First-principles data

## two-atom system of uncharged Al and Br in free space, best candidate found for the electronic ground state
scalar-relativistic r2SCAN results
highest occupied one-electron energy level at an internuclear separation of 1.1 Å: -3.78 eV
highest occupied one-electron energy level at an internuclear separation of 1.2 Å: -4.10 eV
highest occupied one-electron energy level at an internuclear separation of 1.3 Å: -4.37 eV
highest occupied one-electron energy level at an internuclear separation of 1.4 Å: -4.57 eV
highest occupied one-electron energy level at an internuclear separation of 1.5 Å: -4.74 eV
highest occupied one-electron energy level at an internuclear separation of 1.6 Å: -4.90 eV

## two-atom system of uncharged P and Te in free space, best candidate found for the electronic ground state
scalar-relativistic r2SCAN results
highest occupied one-electron energy level at an internuclear separation of 0.25 Å: -2.22 eV
highest occupied one-electron energy level at an internuclear separation of 0.3 Å: -2.24 eV
highest occupied one-electron energy level at an internuclear separation of 0.35 Å: -2.17 eV
highest occupied one-electron energy level at an internuclear separation of 0.4 Å: -1.61 eV
highest occupied one-electron energy level at an internuclear separation of 0.45 Å: -2.09 eV
highest occupied one-electron energy level at an internuclear separation of 0.5 Å: -1.72 eV

## two-atom system of uncharged Cr and Zr in free space, best candidate found for the electronic ground state
scalar-relativistic r2SCAN results
highest occupied one-electron energy level at an internuclear separation of 0.25 Å: -5.15 eV
highest occupied one-electron energy level at an internuclear separation of 0.3 Å: -5.49 eV
highest occupied one-electron energy level at an internuclear separation of 0.35 Å: -5.42 eV
highest occupied one-electron energy level at an internuclear separation of 0.4 Å: -4.39 eV
highest occupied one-electron energy level at an internuclear separation of 0.45 Å: -5.02 eV
highest occupied one-electron energy level at an internuclear separation of 0.5 Å: -3.90 eV

## two-atom system of uncharged Sb and Hg in free space, best candidate found for the electronic ground state
scalar-relativistic r2SCAN results
highest occupied one-electron energy level at an internuclear separation of 0.9 Å: -1.66 eV
highest occupied one-electron energy level at an internuclear separation of 1 Å: -2.69 eV
highest occupied one-electron energy level at an internuclear separation of 1.1 Å: -5.72 eV
highest occupied one-electron energy level at an internuclear separation of 1.2 Å: -6.06 eV
highest occupied one-electron energy level at an internuclear separation of 1.3 Å: -5.69 eV
highest occupied one-electron energy level at an internuclear separation of 1.4 Å: -5.39 eV

## two-atom system of uncharged Mo and Sn in free space, best candidate found for the electronic ground state
scalar-relativistic r2SCAN results
highest occupied one-electron energy level at an internuclear separation of 2.4 Å: -4.40 eV

## two-atom system of uncharged Ba and Bi in free space, best candidate found for the electronic ground state
scalar-relativistic r2SCAN results
highest occupied one-electron energy level at an internuclear separation of 1.5 Å: -2.07 eV
highest occupied one-electron energy level at an internuclear separation of 1.6 Å: -2.86 eV
highest occupied one-electron energy level at an internuclear separation of 1.8 Å: -2.84 eV
highest occupied one-electron energy level at an internuclear separation of 2 Å: -2.68 eV
highest occupied one-electron energy level at an internuclear separation of 2.2 Å: -3.09 eV
highest occupied one-electron energy level at an internuclear separation of 2.4 Å: -3.51 eV

## an isolated pair of neutral K and Ge atoms, lowest electronic state found
scalar-relativistic r2SCAN results
highest occupied one-electron energy level at an internuclear separation of 0.5 Å: -3.67 eV
highest occupied one-electron energy level at an internuclear separation of 0.6 Å: -3.25 eV
highest occupied one-electron energy level at an internuclear separation of 0.7 Å: -3.25 eV
highest occupied one-electron energy level at an internuclear separation of 0.8 Å: -2.81 eV
highest occupied one-electron energy level at an internuclear separation of 0.9 Å: -2.92 eV
highest occupied one-electron energy level at an internuclear separation of 1 Å: -2.93 eV

## two-atom system of uncharged Se and Au in free space, best candidate found for the electronic ground state
scalar-relativistic r2SCAN results
highest occupied one-electron energy level at an internuclear separation of 0.8 Å: -3.18 eV
highest occupied one-electron energy level at an internuclear separation of 0.9 Å: -5.72 eV
highest occupied one-electron energy level at an internuclear separation of 1 Å: -6.04 eV
highest occupied one-electron energy level at an internuclear separation of 1.1 Å: -5.65 eV
highest occupied one-electron energy level at an internuclear separation of 1.2 Å: -5.42 eV
highest occupied one-electron energy level at an internuclear separation of 1.3 Å: -5.28 eV

## two-atom system of uncharged O and Fe in free space, best candidate found for the electronic ground state
scalar-relativistic r2SCAN results
highest occupied one-electron energy level at an internuclear separation of 0.9 Å: -4.10 eV
highest occupied one-electron energy level at an internuclear separation of 1 Å: -4.40 eV
highest occupied one-electron energy level at an internuclear separation of 1.1 Å: -4.65 eV
highest occupied one-electron energy level at an internuclear separation of 1.2 Å: -4.95 eV
highest occupied one-electron energy level at an internuclear separation of 1.3 Å: -4.96 eV
highest occupied one-electron energy level at an internuclear separation of 1.4 Å: -4.88 eV

## two-atom system of uncharged Be and I in free space, best candidate found for the electronic ground state
scalar-relativistic r2SCAN results
highest occupied one-electron energy level at an internuclear separation of 1 Å: -2.98 eV
highest occupied one-electron energy level at an internuclear separation of 1.1 Å: -3.50 eV
highest occupied one-electron energy level at an internuclear separation of 1.2 Å: -3.88 eV
highest occupied one-electron energy level at an internuclear separation of 1.3 Å: -4.12 eV
highest occupied one-electron energy level at an internuclear separation of 1.4 Å: -4.27 eV
highest occupied one-electron energy level at an internuclear separation of 1.5 Å: -4.39 eV

## two-atom system of uncharged B and Fe in free space, best candidate found for the electronic ground state
scalar-relativistic r2SCAN results
highest occupied one-electron energy level at an internuclear separation of 0.8 Å: -3.04 eV
highest occupied one-electron energy level at an internuclear separation of 0.9 Å: -3.97 eV
highest occupied one-electron energy level at an internuclear separation of 1 Å: -3.64 eV
highest occupied one-electron energy level at an internuclear separation of 1.1 Å: -3.42 eV
highest occupied one-electron energy level at an internuclear separation of 1.2 Å: -3.34 eV
highest occupied one-electron energy level at an internuclear separation of 1.3 Å: -3.31 eV

## two-atom system of uncharged W and Hg in free space, best candidate found for the electronic ground state
scalar-relativistic r2SCAN results
highest occupied one-electron energy level at an internuclear separation of 1 Å: -4.75 eV
highest occupied one-electron energy level at an internuclear separation of 1.1 Å: -4.96 eV
highest occupied one-electron energy level at an internuclear separation of 1.2 Å: -4.95 eV
highest occupied one-electron energy level at an internuclear separation of 1.3 Å: -4.71 eV
highest occupied one-electron energy level at an internuclear separation of 1.4 Å: -4.24 eV
highest occupied one-electron energy level at an internuclear separation of 1.5 Å: -4.28 eV

## an isolated pair of neutral Cs atoms, lowest electronic state found
scalar-relativistic r2SCAN results
highest occupied one-electron energy level at an internuclear separation of 3.75 Å: -2.43 eV
highest occupied one-electron energy level at an internuclear separation of 4 Å: -2.40 eV

## two-atom system of uncharged Na and Te in free space, best candidate found for the electronic ground state
scalar-relativistic r2SCAN results
highest occupied one-electron energy level at an internuclear separation of 2.2 Å: -4.59 eV
highest occupied one-electron energy level at an internuclear separation of 2.4 Å: -4.38 eV

## two-atom system of uncharged O and Rh in free space, best candidate found for the electronic ground state
scalar-relativistic r2SCAN results
highest occupied one-electron energy level at an internuclear separation of 0.45 Å: -5.23 eV
highest occupied one-electron energy level at an internuclear separation of 0.5 Å: -4.79 eV
highest occupied one-electron energy level at an internuclear separation of 0.6 Å: -4.31 eV
highest occupied one-electron energy level at an internuclear separation of 0.7 Å: -4.00 eV
highest occupied one-electron energy level at an internuclear separation of 0.8 Å: -3.85 eV
highest occupied one-electron energy level at an internuclear separation of 0.9 Å: -3.85 eV

## two-atom system of uncharged B and Mn in free space, best candidate found for the electronic ground state
scalar-relativistic r2SCAN results
highest occupied one-electron energy level at an internuclear separation of 0.1 Å: -5.13 eV
highest occupied one-electron energy level at an internuclear separation of 0.125 Å: -5.19 eV
highest occupied one-electron energy level at an internuclear separation of 0.15 Å: -5.26 eV
highest occupied one-electron energy level at an internuclear separation of 0.2 Å: -5.34 eV
highest occupied one-electron energy level at an internuclear separation of 0.25 Å: -5.42 eV
highest occupied one-electron energy level at an internuclear separation of 0.3 Å: -4.45 eV

## two-atom system of uncharged Al and V in free space, best candidate found for the electronic ground state
scalar-relativistic r2SCAN results
highest occupied one-electron energy level at an internuclear separation of 0.15 Å: -5.28 eV
highest occupied one-electron energy level at an internuclear separation of 0.2 Å: -4.66 eV
highest occupied one-electron energy level at an internuclear separation of 0.25 Å: -4.63 eV
highest occupied one-electron energy level at an internuclear separation of 0.3 Å: -4.63 eV
highest occupied one-electron energy level at an internuclear separation of 0.35 Å: -3.62 eV
highest occupied one-electron energy level at an internuclear separation of 0.4 Å: -4.05 eV

## two-atom system of uncharged C and Br in free space, best candidate found for the electronic ground state
scalar-relativistic r2SCAN results
highest occupied one-electron energy level at an internuclear separation of 1.5 Å: -4.37 eV
highest occupied one-electron energy level at an internuclear separation of 1.6 Å: -4.70 eV

## two-atom system of uncharged Be and As in free space, best candidate found for the electronic ground state
scalar-relativistic r2SCAN results
highest occupied one-electron energy level at an internuclear separation of 0.35 Å: -2.60 eV
highest occupied one-electron energy level at an internuclear separation of 0.4 Å: -2.98 eV
highest occupied one-electron energy level at an internuclear separation of 0.45 Å: -4.03 eV
highest occupied one-electron energy level at an internuclear separation of 0.5 Å: -5.22 eV
highest occupied one-electron energy level at an internuclear separation of 0.6 Å: -6.20 eV
highest occupied one-electron energy level at an internuclear separation of 0.7 Å: -6.28 eV

## two-atom system of uncharged He and Ca in free space, best candidate found for the electronic ground state
scalar-relativistic r2SCAN results
highest occupied one-electron energy level at an internuclear separation of 0.05 Å: -2.92 eV
highest occupied one-electron energy level at an internuclear separation of 0.07 Å: -2.88 eV
highest occupied one-electron energy level at an internuclear separation of 0.1 Å: -2.76 eV
highest occupied one-electron energy level at an internuclear separation of 0.125 Å: -3.10 eV
highest occupied one-electron energy level at an internuclear separation of 0.15 Å: -2.72 eV
highest occupied one-electron energy level at an internuclear separation of 0.2 Å: -2.47 eV

## two-atom system of uncharged Ge and Cs in free space, best candidate found for the electronic ground state
scalar-relativistic r2SCAN results
highest occupied one-electron energy level at an internuclear separation of 0.7 Å: -3.62 eV
highest occupied one-electron energy level at an internuclear separation of 0.8 Å: -2.85 eV
highest occupied one-electron energy level at an internuclear separation of 0.9 Å: -2.93 eV
highest occupied one-electron energy level at an internuclear separation of 1 Å: -3.05 eV
highest occupied one-electron energy level at an internuclear separation of 1.1 Å: -3.14 eV
highest occupied one-electron energy level at an internuclear separation of 1.2 Å: -3.20 eV

## isolated neutral S–S atom pair, best candidate found for the electronic ground state
scalar-relativistic r2SCAN results
highest occupied one-electron energy level at an internuclear separation of 1 Å: -3.38 eV
highest occupied one-electron energy level at an internuclear separation of 1.1 Å: -3.57 eV
highest occupied one-electron energy level at an internuclear separation of 1.2 Å: -3.84 eV
highest occupied one-electron energy level at an internuclear separation of 1.3 Å: -4.18 eV
highest occupied one-electron energy level at an internuclear separation of 1.4 Å: -4.54 eV
highest occupied one-electron energy level at an internuclear separation of 1.5 Å: -4.91 eV

## two-atom system of uncharged Ca and Pb in free space, best candidate found for the electronic ground state
scalar-relativistic r2SCAN results
highest occupied one-electron energy level at an internuclear separation of 2.2 Å: -3.30 eV
highest occupied one-electron energy level at an internuclear separation of 2.4 Å: -3.76 eV
highest occupied one-electron energy level at an internuclear separation of 2.6 Å: -3.89 eV

## an isolated pair of neutral He and Li atoms, lowest electronic state found
scalar-relativistic r2SCAN results
highest occupied one-electron energy level at an internuclear separation of 0.25 Å: -5.87 eV
highest occupied one-electron energy level at an internuclear separation of 0.3 Å: -5.14 eV
highest occupied one-electron energy level at an internuclear separation of 0.35 Å: -4.53 eV
highest occupied one-electron energy level at an internuclear separation of 0.4 Å: -4.10 eV
highest occupied one-electron energy level at an internuclear separation of 0.45 Å: -3.80 eV
highest occupied one-electron energy level at an internuclear separation of 0.5 Å: -3.57 eV

## two-atom system of uncharged He and Pb in free space, best candidate found for the electronic ground state
scalar-relativistic r2SCAN results
highest occupied one-electron energy level at an internuclear separation of 0.35 Å: -5.96 eV
highest occupied one-electron energy level at an internuclear separation of 0.4 Å: -6.07 eV
highest occupied one-electron energy level at an internuclear separation of 0.45 Å: -6.07 eV
highest occupied one-electron energy level at an internuclear separation of 0.5 Å: -6.06 eV
highest occupied one-electron energy level at an internuclear separation of 0.6 Å: -5.98 eV
highest occupied one-electron energy level at an internuclear separation of 0.7 Å: -5.78 eV

## two-atom system of uncharged Cu and Re in free space, best candidate found for the electronic ground state
scalar-relativistic r2SCAN results
highest occupied one-electron energy level at an internuclear separation of 0.8 Å: -4.80 eV
highest occupied one-electron energy level at an internuclear separation of 0.9 Å: -4.64 eV
highest occupied one-electron energy level at an internuclear separation of 1 Å: -4.53 eV
highest occupied one-electron energy level at an internuclear separation of 1.1 Å: -4.33 eV
highest occupied one-electron energy level at an internuclear separation of 1.2 Å: -4.66 eV
highest occupied one-electron energy level at an internuclear separation of 1.3 Å: -4.62 eV

## two-atom system of uncharged F and Ar in free space, best candidate found for the electronic ground state
scalar-relativistic r2SCAN results
highest occupied one-electron energy level at an internuclear separation of 0.35 Å: -4.05 eV
highest occupied one-electron energy level at an internuclear separation of 0.4 Å: -3.69 eV
highest occupied one-electron energy level at an internuclear separation of 0.45 Å: -2.08 eV
highest occupied one-electron energy level at an internuclear separation of 0.5 Å: -3.36 eV
highest occupied one-electron energy level at an internuclear separation of 0.6 Å: -3.11 eV
highest occupied one-electron energy level at an internuclear separation of 0.7 Å: -2.94 eV

## an isolated pair of neutral C and Cu atoms, lowest electronic state found
scalar-relativistic r2SCAN results
highest occupied one-electron energy level at an internuclear separation of 0.125 Å: -6.65 eV
highest occupied one-electron energy level at an internuclear separation of 0.15 Å: -6.33 eV
highest occupied one-electron energy level at an internuclear separation of 0.2 Å: -5.86 eV
highest occupied one-electron energy level at an internuclear separation of 0.25 Å: -5.80 eV
highest occupied one-electron energy level at an internuclear separation of 0.3 Å: -5.89 eV
highest occupied one-electron energy level at an internuclear separation of 0.35 Å: -5.96 eV

## two-atom system of uncharged P and Se in free space, best candidate found for the electronic ground state
scalar-relativistic r2SCAN results
highest occupied one-electron energy level at an internuclear separation of 1.8 Å: -4.25 eV
highest occupied one-electron energy level at an internuclear separation of 2 Å: -4.78 eV

## two-atom system of uncharged Zn and Cd in free space, best candidate found for the electronic ground state
scalar-relativistic r2SCAN results
remark: the basis may hold a barely bound electron too tightly
highest occupied one-electron energy level at an internuclear separation of 0.3 Å: -0.90 eV

## two-atom system of uncharged Na and Rb in free space, best candidate found for the electronic ground state
scalar-relativistic r2SCAN results
highest occupied one-electron energy level at an internuclear separation of 1.1 Å: -3.37 eV
highest occupied one-electron energy level at an internuclear separation of 1.2 Å: -3.37 eV
highest occupied one-electron energy level at an internuclear separation of 1.3 Å: -3.34 eV
highest occupied one-electron energy level at an internuclear separation of 1.4 Å: -3.29 eV
highest occupied one-electron energy level at an internuclear separation of 1.5 Å: -3.24 eV
highest occupied one-electron energy level at an internuclear separation of 1.6 Å: -3.20 eV